Simulation summary

Compound	System	Method	Remark	Result
β-Si3N4(0001) surface with 6.0 NH2 groups and 6.0 NH groups per nm²	etch step (*N)2(*NH)Ge(NH2) + HF(g) → (*N)2(*NH)GeF + NH3(g) (HF replacing NH2; Ge in place of the reacting Si atom), supercell cross-section 1.50 nm²	RPBE//r2SCAN+rVV10	r2SCAN+rVV10 missed its lab check on barriers; a higher saddle may lie on the way; the saddle covers only a later part of the step; the saddle covers only part of the step	reverse barrier from the adsorbed products 1.47 eV
a-Al2O3 slab with 7.2 surface OH per nm²	methylsilane adsorbed, simulation cell cross-section 1.11 nm²	r2SCAN+rVV10	includes a surface proton's move; one patch of a glass that a learned potential made; the slab has a lower form	d(Si_ads–O_surf), shortest 2.99 angstrom; q_Bader of the adsorbed molecule 0.00 e